formula  symmetry  system  method  remark  classical hole capture barrier at charge 0 from the configuration coordinate diagram [eV]  nonradiative hole capture barrier in the Marcus approximation, charge state 0 before capture [eV]
monoclinic HfO2  P2_1/c  Ta replacing Hf complexed with Ba replacing Hf, M_tot = 0 μ_B at q = +1, M_tot = 1 μ_B at q = 0  HISS  a lower electronic state was found; one charge is never the lowest (negative U); the carrier changes its orbital on the way; the host also self-traps holes; such barriers missed their lab check, and real ones can be far lower  0.11  0.16